Simulation summary

Within DFT-PBEsol, Ag substituting for Cu in PtPd6Cu in P4/mmm (1 in 4) is found to have a density of states within about 0.4 eV of the Fermi level of 1.466 states/eV per atom. Within DFT-r2SCAN, phosphorus incorporated on the selenium sublattice in CuTeSe in P213 (12.5% P-doped) is found to have a density of states within about 0.4 eV of the Fermi level of 0.601 states/eV per atom. Ba substituting for Sr (site 1 of 2) in Sr2Cu in Pnma (1 in 16) was studied in DFT-r2SCAN, where its density of states within about 0.4 eV of the Fermi level equals 0.839 states/eV per atom. Within GFN1-xTB (tight binding), Ga3B15P16O2 in P3 (well-separated dopants) is found to have a density of states within about 0.4 eV of the Fermi level of 0.101 states/eV per atom. Pd substituting for Pt in CaPtGa6 in P4/mmm (1 in 4) was studied in DFT-HSE06, where its density of states within about 0.4 eV of the Fermi level equals 0.247 states/eV per atom. Titanium incorporated on the zirconium sublattice (6-fold site) in Zr4C3P in P63/mmc (1 out of 24) was studied in DFT-PBEsol, where its density of states within about 0.4 eV of the Fermi level equals 0.241 states/eV per atom. Within optB88-vdW, IrCuB in Fdd2 is found to have a density of states within about 0.4 eV of the Fermi level of 0.228 states/eV per atom. Hf3NbAl8 in Cm was studied in DFT-PBEsol, where its density of states within about 0.4 eV of the Fermi level equals 0.420 states/eV per atom. Within vdW-DF2, antimony incorporated on the bismuth sublattice in Sc4BiAs2 in P21/m (1 out of 4) is found to have a density of states within about 0.4 eV of the Fermi level of 0.686 states/eV per atom. Within r2SCAN+D3(BJ)-ATM, MoSi7C8 in I-4m2 is found to have a density of states within about 0.4 eV of the Fermi level of 0.074 states/eV per atom, a spin polarisation near the Fermi level of 52.49 % and a largest spin moment on one atom of 1.097 μB. Within DFT-r2SCAN, Na2AgPbCl6 in R3 is found to have a density of states within about 0.4 eV of the Fermi level of 0.265 states/eV per atom. Within DFT (LDA), Zr6CuSb2 in P-62m is found to have a density of states within about 0.4 eV of the Fermi level of 0.900 states/eV per atom. Within HSE12s, lanthanum incorporated on the strontium sublattice in SrCoGa5 in P4/mmm (1 out of 4) is found to have a density of states within about 0.4 eV of the Fermi level of 0.304 states/eV per atom. Germanium incorporated on the silicon sublattice (site 1 of 2) in CaLaAgSi3 in Fmmm (1 out of 12) was studied in optB88-vdW, where its density of states within about 0.4 eV of the Fermi level equals 0.353 states/eV per atom. Within DFT-PBEsol, Hf2Sb in I4/mmm is found to have a density of states within about 0.4 eV of the Fermi level of 0.712 states/eV per atom. Within DFT-HSE06, orthorhombic dicobalt silicide (remark: doubtful: the cells may be in different spin or electronic states, so their differences needn't come from the stated change) is found to have a density of states within about 0.4 eV of the Fermi level of 0.300 states/eV per atom, a spin polarisation near the Fermi level of -25.42 % and a largest spin moment on one atom of 1.372 μB. Within optB86b-vdW, bismuth incorporated on the silicon sublattice in Ni6SiSb in P4/mmm (1 out of 4) is found to have a density of states within about 0.4 eV of the Fermi level of 0.678 states/eV per atom. Mercury incorporated on the indium sublattice in Pd2ZnIn in P4/mmm (1 out of 8) was studied in BEEF-vdW, where its density of states within about 0.4 eV of the Fermi level equals 0.376 states/eV per atom. Within DFT-HSE06, a neutral Zr interstitial in ZrRh8Sb2 in Immm (33-atom cell) (remark: doubtful: the average over energy may be far from the value at the Fermi level itself, and can even change the other way) is found to have a density of states within about 0.4 eV of the Fermi level of 0.534 states/eV per atom. Tin incorporated on the titanium sublattice in Ba3Ti2O6 in I4/mmm (1 out of 6) was studied in vdW-DF2 (remark: doubtful: the average over energy may be far from the value at the Fermi level itself, and can even change the other way), where its density of states within about 0.4 eV of the Fermi level equals 0.406 states/eV per atom. Tungsten incorporated on the titanium sublattice in TiTa2Nb5C4 in P3m1 (1 out of 4) was studied in DFT-PBEsol, where its density of states within about 0.4 eV of the Fermi level equals 0.508 states/eV per atom. Within LAK, a neutral vacant molybdenum site in TiNbMo2Al12 in I4/mmm (simulation box of 32 atoms) is found to have a density of states within about 0.4 eV of the Fermi level of 0.233 states/eV per atom. A neutral molybdenum-on-tellurium antisite defect (site 4 of 4) in TiMo3Te8 in Pmm2 (simulation box of 24 atoms) was studied in DFT (LDA), where its density of states within about 0.4 eV of the Fermi level equals 0.617 states/eV per atom. W substituting for Mo (next to 8 Mo and 4 Ni) in Mo9PtNiCu in P4mm (1 in 36) was studied in DFT-PBEsol, where its density of states within about 0.4 eV of the Fermi level equals 0.763 states/eV per atom. Within DFT-HSE06, germanium incorporated on the tin sublattice in Ba2Ir2SnSi in P4mm (1 out of 4) (remark: doubtful: it relaxed to a cell whose proportions differ from the given one's by over 8%) is found to have a density of states within about 0.4 eV of the Fermi level of 0.499 states/eV per atom. Ag substituting for Ru in RuCoCu2 in P4/mmm (1 in 9) was studied in HSE03, where its density of states within about 0.4 eV of the Fermi level equals 0.487 states/eV per atom, its spin polarisation near the Fermi level equals -18.44 % and its largest spin moment on one atom equals 2.257 μB. A neutral N vacancy (next to 2 Hf and 4 Ti) in Hf3TiN4 in P4/mmm (32-atom cell) was studied in SG4, where its density of states within about 0.4 eV of the Fermi level equals 0.347 states/eV per atom. Sc4IrBi2 in C2/c was studied in DFT-HSE06, where its density of states within about 0.4 eV of the Fermi level equals 0.533 states/eV per atom. Within DFT-PBEsol, Y6Al2N in Fm-3m is found to have a density of states within about 0.4 eV of the Fermi level of 0.725 states/eV per atom. Tin incorporated on the niobium sublattice in C15 NbCr2 in Fd-3m (1 out of 8) was studied in DFT-PBEsol, where its density of states within about 0.4 eV of the Fermi level equals 0.969 states/eV per atom. Within HISS, lead incorporated on the tantalum sublattice in TiTaW6 in P4/mmm (1 out of 4) is found to have a density of states within about 0.4 eV of the Fermi level of 0.416 states/eV per atom. Gallium incorporated on the germanium sublattice in Ti3Ir2Ge3 in P-62m (1 out of 9) was studied in r2SCAN+D3(BJ), where its density of states within about 0.4 eV of the Fermi level equals 0.585 states/eV per atom.